First-principles data

compound	system	theory	remark	E_(N−1) + E1 − EN (adsorbed clusters and isolated adatom) [eV]
a 3-atom Co cluster on bare α-MoO3(010)	lowest form found, unreacted with the surface	rev-vdW-DF2	the same calculation in r2SCAN+rVV10 missed its lab check; an atom lies within the surface; may include a change of the surface itself; includes the cost of raising sunken adatoms to the surface	-0.53
5-atom cluster of iron on an α-cristobalite SiO2(101) slab terminated with 4.9 single silanols nm⁻²	lowest-energy isomer identified, without surface reaction	DFT-PBEsol	the same calculation in r2SCAN+rVV10 missed its lab check; may include a change of the surface itself; rests on an intact structure that is metastable against reacting with the surface	3.18